Calculated properties

* vacant Ge site near the interface between a SiO$_{2}$ layer and the underlying Si$_{0.75}$Ge$_{0.25}$(001) held at the in-plane lattice constant of Si, depth in Si$_{0.75}$Ge$_{0.25}$ = 2.1 Å relative to interface 1, first-shell neighbours 1×Ge, 3×Si: r²SCAN (remark: one site in one model; the defect moves or rebonds away from this site; includes a wider rearrangement of the stack; the same calculation in HSE06 missed its lab check) transition level above valence band of Si0.75Ge0.25 (0/-2) 0.52 eV